orthorhombic Fe5Ir (Cmmm, No. 65), (100) facet, film 8.1 angstroms in thickness
functional: HISS
magnetic moment: 2.66 μB/atom

tetragonal Nb2VAu2 (I4/mmm, No. 139), (001) facet, film 22.8 angstroms in thickness
functional: BLYP
density of states within about 0.2 eV of the Fermi level: 0.883 states/eV per atom

Sc2Al3N5 (Imm2), neutral Sc vacancy, 50-atom cell, from the pure elements
functional: mBEEF
remark: doubtful: it includes the strain energy of another functional's geometry
formation energy: 8.58 eV

monoclinic In5P3S3 (Pm, No. 6), zinc dopant on an indium site (next to 1 P and 3 S), 1 of 15 replaced
functional: r2SCANh
remark: doubtful
calculated widest gap near the Fermi level: 1.146 eV

tetragonal Ta2Mn (I4/mmm, No. 139), (001) facet, film 19.3 angstroms in thickness
functional: MS-B86bl
density of states within about 0.2 eV of the Fermi level: 0.626 states/eV per atom

tetragonal Sr2Ca (I4/mmm, No. 139)
functional: r2SCAN+D4
calculated band gap: 0.00 eV

monoclinic Hf2Zr4TiN7 (Cm, No. 8), neutral zirconium vacancy (site 4 of 4), 42-atom supercell, referenced to the pure elements
functional: BEEF-vdW
remark: doubtful: it includes the strain energy of another functional's geometry
formation energy: 2.32 eV

rhombohedral CsGdS2 (R-3m, No. 166), neutral native gadolinium interstitial, supercell size: 28 atoms
functional: HSE06
calculated widest gap near the Fermi level: 2.337 eV
calculated gap between filled and empty levels: 0.211 eV
net spin moment of the cell: 59 μB
largest spin moment on one atom: 7.550 μB

trigonal Sc3AgIn2 (P-3m1, No. 164), (10-10) facet, film 4.3 angstroms in thickness
functional: r2SCAN+rVV10
density of states within about 0.2 eV of the Fermi level: 1.072 states/eV per atom

rhombohedral Y2InN (R-3m, No. 166), phosphorus dopant on a nitrogen site, 1 of 7 replaced
functional: PET-MAD-S 1.6 (machine-learned potential)
substitution energy: 1.24 eV

hexagonal Mg3ZnAl3 (P6_3/m, No. 176), (10-11) facet, film 7.7 angstroms in thickness
functional: HSE06
remark: doubtful: it includes the strain energy of another functional's geometry
surface energy: 0.86 J/m2

LaAu2Zn2 (I4/mmm), Mg substituting for Zn, 1 in 10
functional: r2SCAN
substitution energy: -0.25 eV

triclinic Y6SbP2Se3 (P-1, No. 2), arsenic dopant on a phosphorus site, 1 of 6 replaced
functional: HSE06
density of states within about 0.4 eV of the Fermi level: 0.273 states/eV per atom

triclinic ordered ReS1.5Te0.5 (P-1, No. 2)
functional: DD-RSH-CAM
calculated widest gap near the Fermi level: 1.401 eV
calculated gap between filled and empty levels: 1.401 eV

tetragonal UIrSi3 (I4mm, No. 107), platinum dopant on an iridium site, 1 of 5 replaced
functional: HSE06
remark: doubtful: it includes the strain energy of another functional's geometry
substitution energy: 0.30 eV

BaPtNiAl5 (Imm2)
functional: r2SCAN
density of states within about 0.2 eV of the Fermi level: 0.298 states/eV per atom

monoclinic RuNi4Al5 (C2/m, No. 12), (100) facet, film 11.8 angstroms in thickness
functional: HSE12s
calculated band gap: 0.00 eV

monoclinic Ge10SiC (Cm, No. 8), neutral germanium vacancy (site 8 of 10), supercell size: 36 atoms
functional: r2SCAN
density of states within about 0.4 eV of the Fermi level: 0.161 states/eV per atom

monoclinic YScAsTe (Cm, No. 8)
functional: r2SCAN+D3(BJ)-ATM+SOC
remark: doubtful: it includes the strain energy of another functional's geometry
formation energy: -1.65 eV/atom

tetragonal HfNi4P2 (P4_2/mnm, No. 136), neutral phosphorus vacancy, supercell size: 28 atoms
functional: r2SCAN
density of states within about 0.4 eV of the Fermi level: 0.677 states/eV per atom

tetragonal HfIrRh2 (P4/mmm, No. 123), neutral oxygen in an interstitial position, 32-atom supercell, referenced to the pure elements
functional: LDA
formation energy: -0.88 eV

Ra2LuMoO6 (Fm-3m)
functional: PBEsol
lowest optical phonon at the zone centre (negative if imaginary): 89.78 cm⁻¹

Cs2CaSe2 (Ibam)
functional: PBEsol
hole mass (harmonic mean over directions): 1.042 m_e
shear modulus (Hill average): 5.38 GPa
Young's modulus (Hill average): 14.65 GPa
Poisson's ratio (Hill average): 0.361
longitudinal speed of sound in a polycrystal: 2.547 km/s

monoclinic Al3B2As5 (Cm, No. 8), germanium dopant on an arsenic site (next to 2 Al and 2 B), 1 of 25 replaced
functional: PBEsol
remark: doubtful
substitution energy: 1.05 eV

hexagonal CaSb (P6_3/mmc, No. 194), (11-20) facet, film 14.2 angstroms in thickness
functional: r2SCAN
remark: doubtful: the k-mesh, or the interpolation on it, may be too coarse
surface energy: 0.56 J/m2

Ag2PdSnF8 (P-1), (110) surface, 7.5 Å film
functional: vdW-DF-cx
remark: doubtful: it includes the strain energy of another functional's geometry
surface energy: 0.26 J/m2

HfZrMo, (100) thin film, t ≈ 8 Å, outermost Zr atoms replaced with Sc
functional: HISS
calculated band gap: 0.00 eV

K2LiAlH6 (Fm-3m)
functional: r2SCAN
volume: 11.7 Å³/atom

orthorhombic AuI (Fddd, No. 70)
functional: r2SCAN+rVV10
lattice constant a: 8.919 Å
lattice constant b: 9.550 Å
lattice constant c: 12.84 Å

trigonal Fe6SiGe2 (P31m, No. 157), neutral iron vacancy (4-fold site), 27-atom supercell, referenced to the pure elements
functional: r2SCAN+rVV10
formation energy: 0.80 eV

W2Sn2Te3S5 (P1)
functional: r2SCAN+rVV10
remark: doubtful: the cells may differ in a second way, such as a distortion that only some of them made, so their differences needn't come from the stated change
density of states within about 0.4 eV of the Fermi level: 0.402 states/eV per atom
shear modulus (Hill average): 11.13 GPa
Young's modulus (Hill average): 29.76 GPa

rhombohedral GeBi2Se4 (R3m, No. 160), 2D sheet, 1-layer
functional: LDA
remark: doubtful
electron affinity: 5.01 eV